Calculated properties

cesium antimonide (Cs2Sb) in Pnma, (110)-oriented surface, 8.8 Å slab
functional: DFT-r2SCAN
valence band maximum below the vacuum level: 1.33 eV

ordered MoSSe0.5Te0.5, atomically thin sheet
functional: TASK
remark: doubtful
conduction band minimum below the vacuum level: 3.57 eV

sodium zirconium vanadium fluoride (NaZr2VF11) in C2/m, point defect Cl_F (site 4 of 5), substitution level 1/22
functional: DFT-PBEsol
total magnetization of the cell: 6 μ_B
maximum spin magnetic moment on a single atom: 2.297 μ_B

intermetallic ScCuIn (11-20) surface in P63/mmc, 9.0 Å slab
functional: r2SCAN+SOC
density of electronic states g(E) within roughly 0.2 eV on either side of the Fermi level: 0.776 states/eV per atom

copper aluminum phosphide (Cu5AlP) in P4/mmm, point defect Te_P, substitution level 1/4
functional: DFT (LDA)
density of electronic states g(E) within roughly 0.4 eV on either side of the Fermi level: 0.319 states/eV per atom

ordered Ga0.875Al0.125Sb in Pmm2, point defect Al_Ga^{0} (site 3 of 5), 32-atom supercell, referenced to the pure elements
functional: DFT-HSE06
remark: doubtful: it includes the strain energy of another functional's geometry
E_f: -0.05 eV

Hf2VZn in P4/mmm
functional: DFT-HSE06
density of electronic states g(E) within roughly 0.2 eV on either side of the Fermi level: 0.962 states/eV per atom
mean Fermi speed: 3.466 10⁵ m/s

Rb2KAu3Bi2 in R-3m, Sn substituting for Bi, 1 in 8
functional: DFT-HSE06
calculated largest eigenvalue gap in the neighborhood of the Fermi level: 0.605 eV
calculated energy of the lowest unoccupied state relative to the highest occupied state: 0.000 eV

lead gallium oxide (PbGa2O4) in Fd-3m
functional: DFT (LDA)
remark: doubtful: it includes the strain energy of another functional's geometry
formation enthalpy: -1.80 eV/atom

rock-salt NbC in Fm-3m, Pt substituting for Nb, 1 in 27
functional: DFT-PBEsol
remark: doubtful
substitution energy: 4.96 eV

YSc2PtGa3Ge2 (010) surface in Amm2, 17.8 Å slab
functional: DFT-HSE06
calculated E_g: 0.00 eV

KCrC4H4O10 in C2/m, point defect V_O^{0} (site 1 of 3), 40-atom supercell, referenced to the pure elements
functional: DFT-r2SCAN
E_f: 4.03 eV

intermetallic MgAg8In2 (100) surface in C2/m, 21.5 Å slab
functional: DFT (LDA)
remark: doubtful: it includes the strain energy of another functional's geometry
surface energy: 1.08 J/m^2

intermetallic Ba2MgAg3Zn4 in C222, point defect Ga_Zn (site 1 of 3), substitution level 1/12
functional: DFT-PBEsol
cell length a: 6.307 Å
b-axis length: 6.347 Å
lattice parameter c: 11.42 Å
average bond length at the dopant site (4 nearest neighbors): 2.655 Å
relative change in volume per atom: 0.084 %

VW3CN3 in P3m1, (11-20) surface, 4.3 Å film
functional: PBEsol+DMFT
long-time d-shell moment in the paramagnet (maximum over sites): 0.487 μ_B
largest unscreened (instantaneous) d-shell local moment: 1.843 μ_B
quasiparticle mass renormalization: 1.148

barium strontium manganese oxide (BaSrMnO4) in I4mm, point defect Fe_Mn, substitution level 1/4
functional: DFT-HSE06
calculated largest eigenvalue gap in the neighborhood of the Fermi level: 1.150 eV
calculated energy of the lowest unoccupied state relative to the highest occupied state: 1.150 eV
total magnetization of the cell: 1 μ_B
maximum spin magnetic moment on a single atom: 3.476 μ_B

intermetallic Mn3Ga2Al2 (100) surface in C2/m, 4.0 Å slab
functional: DFT-r2SCAN
magnetization M: 1.53 μB/atom

Ag2Cu2TeO6 (010) surface in C2/m, 13.2 Å slab
functional: HSEsol
remark: not the ground state
calculated E_g: 1.89 eV

ordered ScSe0.5S0.5 in P63/mmc, point defect V_Sc^{0}, 32-atom supercell, referenced to the pure elements
functional: DFT-HSE06
remark: doubtful: it includes the strain energy of another functional's geometry
E_f: 1.28 eV

ordered Ga0.75Al0.25As0.25Sb0.75 in P1, point defect V_Ga^{0} (site 1 of 3), 32-atom supercell, referenced to the pure elements
functional: BEEF-vdW
remark: doubtful: it includes the strain energy of another functional's geometry
E_f: 1.92 eV

InAl2As3 in Pmn21, (010) surface, 12.4 Å film
functional: DFT-PBEsol
conduction band minimum below the vacuum level: 4.17 eV

Rb2AgRhCl6, (10-10) film, about 12 Å thick (on the ordered crystal's own axes)
functional: mBEEF
conduction band minimum below the vacuum level: 3.44 eV

intermetallic Sr4RhAg, (010) surface slab, ~14 Å thick, indexed on the ordered crystal's axes
functional: DFT-r2SCAN
work function φ: 2.64 eV

intermetallic MnPt2Al (110) surface in P4/mmm, 4.0 Å slab
functional: DFT-HSE06
remark: not the ground state; doubtful: it includes the strain energy of another functional's geometry
surface energy: 1.67 J/m^2

rubidium sodium scandium bromide (Rb2NaScBr6) in I4/m, point defect Te_Br (2-fold site), substitution level 1/30
functional: r2SCAN+rVV10
substitution energy: 3.33 eV

intermetallic Y4Ir3Au in P4/mmm, point defect Ta_Y (13-fold site), 6.25% Ta doping
functional: DFT-r2SCAN
density of electronic states g(E) within roughly 0.4 eV on either side of the Fermi level: 0.523 states/eV per atom

intermetallic YScAgIn in F-43m, point defect Sc_Y^{0}, 32-site supercell
functional: DFT-r2SCAN
density of electronic states g(E) within roughly 0.4 eV on either side of the Fermi level: 0.735 states/eV per atom

intermetallic VPd2Cu (110) surface in P4/mmm, 7.7 Å slab
functional: DFT-HSE06
remark: doubtful: it includes the strain energy of another functional's geometry
surface energy: 1.63 J/m^2

intermetallic AgCu3In (001) surface in P-1, 6.1 Å slab
functional: DFT (LDA)
remark: doubtful: it includes the strain energy of another functional's geometry
surface energy: 1.20 J/m^2

ZnAl2Se4 in P-42m, Ga substituting for Zn, 1 in 8
functional: DFT-PBEsol
remark: doubtful
total magnetization of the cell: 0.500 μ_B
maximum spin magnetic moment on a single atom: 0.121 μ_B

intermetallic HfCo2Ni2Ga3 in P-4m2
functional: DFT-r2SCAN
R(589 nm): 46.90 %
index of refraction at 589 nm: 3.313
extinction coefficient at 589 nm: 2.521
index of refraction at 193 nm: 1.730
extinction coefficient at 193 nm: 2.335

intermetallic Mg2PdAu3Zn10 in Cm
functional: DFT-r2SCAN
avg. distance from Pd to its 11 NNs: 2.723 Å
avg. distance from Au to its 11 NNs: 2.765 Å